Within harmonic transition-state theory on r2SCAN+rVV10//rev-vdW-DF2, the reaction SiCl3F* → SiCl2F* + Cl* on Si-terminated TaSi2(10-12) (remark: the same calculation in rev-vdW-DF2 missed its lab check on barriers) is found to have a log10 of the forward rate constant in s⁻¹ (200 °C) of 5.6, a log10 of the forward rate constant in s⁻¹ (300 °C) of 6.7, a log10 of the forward rate constant in s⁻¹ (400 °C) of 7.6, a log10 of the backward rate constant in s⁻¹ (300 °C, per site at unit coverages) of -1.6 and a log10 of the reaction probability per collision from the gas (300 °C) of -6.2.
*CH₂C(CH)O + *O → *CHC(CH)O + *OH on Ru(10-15) was studied in harmonic transition-state theory on rev-vdW-DF2 (remark: this method missed its lab check on barriers), where its log10 of the forward rate constant in s⁻¹ (200 °C, per site at unit coverages) equals -3.4, its log10 of the forward rate constant in s⁻¹ (300 °C, per site at unit coverages) equals -0.5, its log10 of the forward rate constant in s⁻¹ (400 °C, per site at unit coverages) equals 1.6 and its log10 of the backward rate constant in s⁻¹ (300 °C, per site at unit coverages) equals 3.3.
Within harmonic transition-state theory on r2SCAN+rVV10//rev-vdW-DF2, the dissociation of adsorbed CHOH into adsorbed COH and H on Mo(111) (remark: the same calculation in rev-vdW-DF2 missed its lab check on barriers) is found to have a log10 of the forward rate constant in s⁻¹ (200 °C) of 10.8, a log10 of the forward rate constant in s⁻¹ (300 °C) of 11.2, a log10 of the forward rate constant in s⁻¹ (400 °C) of 11.5 and a log10 of the backward rate constant in s⁻¹ (300 °C, per site at unit coverages) of 5.0.
the reaction SiCl2* → SiCl* + Cl* on Si-terminated C54-TiSi2(111) was studied in harmonic transition-state theory on optB88-vdW//rev-vdW-DF2 (remark: the same calculation in rev-vdW-DF2 missed its lab check on barriers; the saddle has no imaginary mode on a rigid slab; the surface itself rearranges), where its log10 of the forward rate constant in s⁻¹ (200 °C) equals 6.5, its log10 of the forward rate constant in s⁻¹ (300 °C) equals 7.5, its log10 of the forward rate constant in s⁻¹ (400 °C) equals 8.2, its log10 of the backward rate constant in s⁻¹ (300 °C, per site at unit coverages) equals 9.7 and its log10 of the reaction probability per collision from the gas (300 °C) equals 0.0.
Within harmonic transition-state theory on rev-vdW-DF2, the reaction Ta(CH3OH)N* → TaN* + CH3OH* on N-terminated ε-TaN(10-11) (remark: this method missed its lab check on barriers; the barrier may be far too high, as the path may not begin at the reactant's lowest pose) is found to have a log10 of the forward rate constant in s⁻¹ (200 °C) of 0.7, a log10 of the forward rate constant in s⁻¹ (300 °C) of 2.8, a log10 of the forward rate constant in s⁻¹ (400 °C) of 4.2 and a log10 of the backward rate constant in s⁻¹ (300 °C, per site at unit coverages) of 2.1.
Within harmonic transition-state theory on r2SCAN+rVV10//rev-vdW-DF2, the reaction SiHCl2* → SiHCl* + Cl* on Si-terminated MnP-type RhSi(011) (axes b < a < c) (remark: the same calculation in rev-vdW-DF2 missed its lab check on barriers) is found to have a log10 of the forward rate constant in s⁻¹ (200 °C) of 12.1, a log10 of the forward rate constant in s⁻¹ (300 °C) of 12.3, a log10 of the forward rate constant in s⁻¹ (400 °C) of 12.4 and a log10 of the backward rate constant in s⁻¹ (300 °C, per site at unit coverages) of 9.6.
Within harmonic transition-state theory on r2SCAN+rVV10//rev-vdW-DF2, the reaction SiH2N(C(CH3)(NCH(CH3)2))(CH(CH3)2)* → SiHN(C(CH3)(NCH(CH3)2))(CH(CH3)2)* + H* on Co(0001) (remark: the same calculation in rev-vdW-DF2 missed its lab check on barriers; its magnetic state may differ from rev-vdW-DF2's; the barrier may be far too high, as the path may not begin at the reactant's lowest pose) is found to have a log10 of the forward rate constant in s⁻¹ (200 °C) of 5.1, a log10 of the forward rate constant in s⁻¹ (300 °C) of 6.4, a log10 of the forward rate constant in s⁻¹ (400 °C) of 7.3 and a log10 of the backward rate constant in s⁻¹ (300 °C, per site at unit coverages) of 5.1.
the reaction IrO(EtCp)* → IrO* + (EtCp)* on Ir(111) was studied in harmonic transition-state theory on rev-vdW-DF2 (remark: this method missed its lab check on barriers; a much lower path may exist; DFT didn't follow the whole path), where its log10 of the forward rate constant in s⁻¹ (200 °C) equals 1.2, its log10 of the forward rate constant in s⁻¹ (300 °C) equals 3.1, its log10 of the forward rate constant in s⁻¹ (400 °C) equals 4.5 and its log10 of the backward rate constant in s⁻¹ (300 °C, per site at unit coverages) equals -2.3.